Computed values

| compound | space group | functional | result |
|---|---|---|---|
| Pt4 Rh1 V5 | No. 123 | DFT (r2SCAN) | states at the Fermi level per eV per atom of its element (V 3d) 0.92; states at the Fermi level per eV per atom of its element (Rh 4d) 0.23; states at the Fermi level per eV per atom of its element (Pt 5d) 0.19 |
| Pd1 Te4 V1 | No. 8 | r²SCAN+rVV10 | states at the Fermi level per eV per atom of its element (Pd 4d) 0.37; states at the Fermi level per eV per atom of its element (V 3d) 0.44; states at the Fermi level per eV per atom of its element (Te 5s) 0.018; states at the Fermi level per eV per atom of its element (Te 5p) 0.37 |